First-principles data

When [In(H2O)6]³⁺(aq) + CH5N(aq) ⇌ [In(CH5N)(H2O)5]³⁺(aq) + H2O (ligand, in any protonation state: methylamine) is calculated with ωB97M-V/SMD//B3LYP-D4 with 12 explicit outer waters (remark: this method missed its lab check; the method's mean absolute error on like measurements is 1.8 log units), the common logarithm of the equilibrium binding constant at 25 °C is 5.4 and the standard free energy of reaction (ΔG°_r, 25 °C) is -30.8 kJ/mol.

We ran ωB97M-V/C-PCM//B3LYP-D4 with no outer waters on the aqueous-phase ligand substitution step [Mg(H2O)6]²⁺ + NH3 ⇄ [Mg(NH3)(H2O)5]²⁺ + H2O (remark: the same calculation in ωB97M-V/SMD missed its lab check) and found that its common logarithm of the equilibrium binding constant at 25 °C is 2.2.

When the anation of [Al(H2O)6]³⁺ by C3H6NO2⁻ in aqueous medium to yield [Al(C3H7NO2)(OH)(H2O)4]²⁺ and H2O (ligand, in any protonation state: L-alaninate) is calculated with LC-ωPBE-D3(BJ)/SMD//B3LYP-D4 with no outer waters (remark: the same calculation in ωB97M-V/SMD missed its lab check; the method's mean absolute error on like measurements is 8.8 log units), the common logarithm of the equilibrium binding constant at 25 °C is 20.1.

When the aqueous equilibrium [Ni(H2O)6]²⁺ + C3H3N2⁻ ⇌ [Ni(C3H4N2)(OH)(H2O)4]⁺ + H2O (ligand, in any protonation state: pyrazole) is calculated with PBE0-D3(BJ)/SMD//B3LYP-D4 with 12 explicit outer waters (remark: the same calculation in ωB97M-V/SMD missed its lab check; the method's mean absolute error on like measurements is 2.2 log units), the common logarithm of the equilibrium binding constant at 25 °C is 10.4.

When the aqueous equilibrium [In(H2O)6]³⁺ + C7H5N2⁻ ⇌ [In(C7H6N2)(OH)(H2O)4]²⁺ + H2O (ligand, in any protonation state: benzimidazole) is calculated with r2SCAN-D4/SMD//B3LYP-D4 with 12 explicit outer waters (remark: the same calculation in ωB97M-V/SMD missed its lab check; the method's mean absolute error on like measurements is 1.9 log units), the common logarithm of the equilibrium binding constant at 25 °C is 13.5.

When the reaction [Ga(H2O)6]³⁺ + Cl⁻ ⇌ [GaCl(H2O)5]²⁺ + H2O in aqueous solution is calculated with ωB97M-V/SMD//B3LYP-D4 with 12 explicit outer waters (remark: this method missed its lab check; the method's mean absolute error on like measurements is 1.8 log units), the common logarithm of the equilibrium binding constant at 25 °C is -3.6 and the standard free energy of reaction (ΔG°_r, 25 °C) is 20.3 kJ/mol.

We ran ωB97M-V/SMD//B3LYP-D4 with 12 explicit outer waters plus a DLPNO-CCSD(T) correction found without them on the anation of [Co(H2O)6]³⁺ by C2H2N3⁻ in aqueous medium to yield [Co(C2H3N3)(OH)(H2O)4]²⁺ and H2O (ligand, in any protonation state: 1,2,4-triazole) (remark: the same calculation in ωB97M-V/SMD missed its lab check; the method's mean absolute error on like measurements is 2.3 log units) and found that its common logarithm of the equilibrium binding constant at 25 °C is 14.9.

We ran ωB97M-V/C-PCM//B3LYP-D4 with no outer waters on [Fe(H2O)6]³⁺(aq) + C3H4N2(aq) ⇌ [Fe(C3H4N2)(H2O)5]³⁺(aq) + H2O (ligand, in any protonation state: imidazole) (remark: the same calculation in ωB97M-V/SMD missed its lab check) and found that its common logarithm of the equilibrium binding constant at 25 °C is 9.6.